DFT results

Compound, Symmetry, System, Theory, Remark, Result
"SiH2F(a) → SiH2(a) + F(a) on the Si-terminated (111) face of TiSi2, Strukturbericht C54", -, -, harmonic transition-state theory on rev-vdW-DF2, this method missed its lab check on barriers, "log10 k_fwd (s⁻¹) at 200 °C 9.8; log10 k_fwd (s⁻¹) at 300 °C 10.3; log10 k_fwd (s⁻¹) at 400 °C 10.7; log10 of the reverse rate coefficient in s⁻¹ per surface site at 300 °C, for unit coverages of the reacting species 10.4"
low-density a-InGaZnO4 model with ρ = 5.53 g·cm⁻³, -, "Ga atom (bonded to 4 O; 2.83 Å from the defect) at interstitial H (charge -1; as a hydroxyl; nearest metals Ga at 2.4 Å, In at 2.6 Å, In at 2.8 Å, Ga at 2.8 Å and In at 2.8 Å)", r2SCAN, "such values missed their lab check; a learned potential made the glass; the structure isn't a minimum in HSE06; metals trap two of the electrons, and in HSE06 such forms are almost never as stable as charge +1; includes a lasting rearrangement of the glass", C_Q(⁷¹Ga) -10.6 MHz; electric field gradient asymmetry parameter 0.28
CH2C(O)CHC(C)O* dissociation to CH2C(O)CC(C)O* + H* at the (321) surface of molybdenum, -, -, rev-vdW-DF2, not checked against measurements, ΔE_rxn (species adsorbed separately) -0.05 eV
C on Si's site near the interface of SiO2 on the polar faces of 4H-SiC, -, "0.8 Å into the 4H-SiC from interface 1, the Si face, (0001), of 4H-SiC against SiO2, at a site bonded to 3 C + 1 O", HSE06, one site in one model; a metastable level; this method missed its lab check; includes rebonding, "optical charge-transition level from charge -1 to 0, relative to the 4H-SiC VBM 1.19 eV; reorganization energy in the final charge state, q = -1 → 0 1.81 eV; ΔQ (0/-1) 10.7 amu^½ Å"
H⁺ bound to O at the 180° (110) domain wall in orthorhombic Pca2_1 HfO2, -, "with the tetragonal pattern reversed and the polar layers in register, charge +1, defect at (0.25, 0.75, 0.25) of the non-polar parent's cell, 3-fold O site, one defect per 73 Å² of wall", r2SCAN on r2SCAN+rVV10 geometries, "not checked against measurements; uncorrected for its images' field, which can attract the wall", "binding energy between defect and domain wall, Eb > 0 for attraction 0.155 eV; magnitude of the energy change of the defect from one domain to the other 0.001 eV"
a 5-atom Ir cluster on bare α-MoO3(010), -, "lowest form found, unreacted with the surface", rev-vdW-DF2, the same calculation in r2SCAN+rVV10 missed its lab check, "cluster binding energy per atom vs. separated adatoms on the surface (positive = bound) 0.76 eV; energy per atom relative to the bulk metal 2.41 eV; cohesive energy per atom of the adsorbed cluster, including its bonding to the surface, vs. free atoms (positive = bound) 5.30 eV; fragmentation energy, N → 3 + 2 atoms, both fragments adsorbed 1.63 eV"
otherwise clean Ge(001)-2×1 under −1.5% in-plane strain, -, "reaction PH2* → PH* + H* (decomposition of an adsorbed fragment; the group's H moves to a surface Ge atom that is two bonds from its site, and its P atom bonds to a surface Ge atom that is two bonds from its site) at the two atoms of one dimer (Ge-PH2 and Ge-H), 2.48 nm² cell", rev-vdW-DF2//r2SCAN+rVV10, not checked against measurements, "reaction energy to the product, at the best site found 0.05 eV"
"p(2×2)-O/Ir(111) (0.25 ML, fcc hollow)", -, "C atom (bonded to H and 2 C, and to Ir of the surface; C-C 1.49 to 1.54 Å, C-surface Ir 2.10 Å) of intact adsorbed pyrrole, coverage 0.98 per nm²", r2SCAN ΔSCF on r2SCAN+rVV10 geometries, "its lab check passed, but had no case like this; a bond of the surface opens", "C 1s binding energy (referenced to the Fermi level, calibrated to one measured line) 283.61 eV"
Nb5N6, #193, r2SCAN structure, r2SCAN + Boltzmann transport with a constant mean free path, this method missed its lab check, 1/(e·abs(mean RH)) at 295 K 1.63 ×10²² cm⁻³; 295 K Hall mobility per nm of MFP 2.08 cm²/Vs
Cl + Pb system (two neutral atoms in free space), -, "lowest electronic state found, relative to the separate atoms", scalar-relativistic ωB97M-V, not checked against measurements, interatomic potential at 0.7 Å 677.9 eV; interatomic potential at 0.8 Å 411.7 eV; interatomic potential at 0.9 Å 258.0 eV
Rh on Ru's site in amorphous Ru70Ta30, -, mean over sites, RPBE on r2SCAN geometries, the same calculation in r2SCAN missed its lab check; a learned potential made the glass; sites were chosen for an easy hop of the host's atom, "vacancy-assisted diffusion activation energy measured from the Ru self-diffusion value (difference of migration barriers, less the binding to the vacancy) -0.16 eV"
gaseous NbCl5(NCMe), -, NCMe: acetonitrile, PBE0-D3(BJ), -, "shortest Nb-Cl bond length (center to ligand) 2.258 angstrom; longest Nb-Cl bond length, centre to ligand 2.324 angstrom; central-atom-to-ligand Nb-N distance 2.299 angstrom; IAO partial charge of the central Nb atom 1.30 e; q_Bader(Nb), central atom 2.52 e"
bare Cu(111), -, "ordered monolayer of the carboxylic acid C3H6O2 (R-COOH → RCOO* + ½ H2, R = ethyl), 5.21 molecules per nm², 2 per cell", rev-vdW-DF2, this kind of calculation missed its lab check; such changes were mostly too negative, change in work function after coating (Δφ) -1.04 eV
a-GaZnO (Ga:Zn = 2:1), -, "Ga atom (neighbours O at 1.80, 1.81, 1.87 and 1.95 Å; nearest metal Ga at 3.10 Å; 3.39 Å from the defect) at interstitial H (charge 0; as H on metal; nearest metals Zn at 1.7 Å, Zn at 2.8 Å, Ga at 3.2 Å, Ga at 3.3 Å and Ga at 3.4 Å)", r2SCAN, a learned potential made the glass; this form is never the stable one in HSE06, s-projected atomic spin population (PAW sphere) -0.001 electrons; α minus β p-electron population in the atom's PAW sphere -0.001 electrons; d spin density integrated over the atom's PAW sphere 0.000 electrons
otherwise clean Si(001)-2×1 in which one C atom sits in the nearest like top site that has no bond to the site, -, "reaction SiH3* → SiH2* + H* (decomposition of an adsorbed fragment; the group's H moves to a surface Si atom that is three or more bonds from its site, and its Si atom bonds to a surface Si atom that is bonded to its site) at the two atoms of one dimer (Si-SiH3 and Si-H), 2.36 nm² cell", transition-state theory on HSE06-D3(BJ)//r2SCAN+rVV10, r2SCAN+rVV10 missed its lab check on barriers; a bare dimer is flat rather than buckled in some state; a lower path may exist; a spin crossing wasn't calculated; a structure isn't fully relaxed; its electronic state is in doubt, log10 of the rate constant in s⁻¹ at 400 °C 4.4; log10 of the rate constant in s⁻¹ at 600 °C 6.2; log10 of the rate constant in s⁻¹ at 800 °C 7.4; log10 of the rate constant in s⁻¹ at 1000 °C 8.2
"wurtzite AlN alloyed with Ca and Ti at 8.33% and 8.33% of the cation sites, respectively", -, "(0001) film at -1% biaxial strain, one quasi-random Al40Ca4Ti4N48 cell", r2SCAN+rVV10, -, CN_eff(Al) 3.9; average first-shell bond length of Al 1.888 angstrom; CN_eff(Ca) 4.0; average first-shell bond length of Ca 2.229 angstrom; CN_eff(Ti) 4.0; average first-shell bond length of Ti 1.930 angstrom